Calculated properties

When Heusler Rh2CuSn [No. 225] is calculated with r²SCAN, the density ρ is 11.06 g/cm^3, the energy above the convex hull of competing phases is -88 meV atom⁻¹, the cohesive energy (E_coh) is 4.88 eV atom⁻¹ and the electronic density of states at the Fermi level N(EF) is 0.39 per eV per atom. When tetragonal Zr3GeO8 [No. 121] is calculated with r²SCAN, the fractional contribution of intermode tunnelling to κph at T = 300 K from the phonon Boltzmann equation in r2SCAN is 11 %, the lattice thermal conductivity anisotropy ratio κ_max/κ_min at 300 K (BTE, r2SCAN) is 1.31, the minimum over directions of the lattice thermal conductivity κl at 300 K from r2SCAN Boltzmann transport is 3.72 W/m-K, the mean relative spectral width of the phonon modes at 300 K from Boltzmann transport theory at the r²SCAN level is 2.3 %, the r2SCAN Boltzmann-transport lattice thermal conductivity κl along the best-conducting direction at 300 K is 4.86 W/m-K and the κ-weighted median phonon MFP (r2SCAN, BTE, 300 K) is 9.9 nm. We ran r2SCAN+rVV10 on Th2N2ClF [P4mm] and found that its mean atomic volume is 17.9 A^3/atom. When tetragonal LaCuOSe [No. 129] is calculated with r²SCAN, the E_form is -2.22 eV atom⁻¹. We ran HSE on rhombohedral Mg4Se3S [No. 160] and found that its calculated minimum direct band gap is 3.69 eV. We ran r2SCAN+rVV10 on orthorhombic Ba2GeP [No. 62] and found that its calculated bandgap energy is 0.00 eV. When Tl2PdCl4 [P4/mmm] is calculated with r2SCAN+rVV10, the E_form is -1.02 eV atom⁻¹. When cubic NaHgBi [No. 216] is calculated with PBEsol, fully quasi-harmonic, the full-QHA αV/3 at 300 K (PBEsol) is 26.5 ppm/K. We ran r²SCAN on K2Pb(CO3)2 [R-3m] and found that its mean atomic volume is 15.1 A^3/atom. When tetragonal Pd5CdTe2 [No. 139] (treated as non-magnetic) is calculated with r²SCAN, the E_form is -0.35 eV atom⁻¹. When orthorhombic Ba5H2O2I4 [No. 40] is calculated with r2SCAN+rVV10, the density ρ is 5.05 g/cm^3, the energy above the convex hull of competing phases is 28 meV atom⁻¹ and the cohesive energy (E_coh) is 4.18 eV atom⁻¹. In experiments on MgF2 (sellaite, P42/mnm), the formation enthalpy is -1102 kJ/mol (298 K). When PdF2-type MgF2 is calculated with HSE, the E_form is -3.62 eV atom⁻¹.